DFT results

| Crystal | Symmetry | Theory | Computed excess of a free layer's least direct gap over its band gap [eV] | Depth of a free layer's highest filled level below the vacuum's [eV] | Step in the vacuum level across a free layer [eV] | Computed excess of a free layer's band gap over the crystal's [eV] | Net moment of a free layer [μB per nm²] |
|---|---|---|---|---|---|---|---|
| TlOBr | #59 | r²SCAN+rVV10 | 0.07 | 7.46 | 0.00 | 0.44 | 0 |